Q: What does r²SCAN give for LiNbO3-type zinc tin trioxide (R3c, #161)?
A: The V/N is 11.2 Å³/atom.

Q: What does r²SCAN give for PaRhZn (P63/mmc, #194)?
A: The V/N is 18.3 Å³/atom.

Q: What does r2SCAN+rVV10 give for vacancy-ordered double perovskite rubidium hexabromotellurate(IV) (Fm-3m, #225)?
A: The V/N is 34.0 Å³/atom.

Task: estimate the r²SCAN result for Rb2KAgF6 (P21/c, #14).
Answer: V/N 18.5 Å³/atom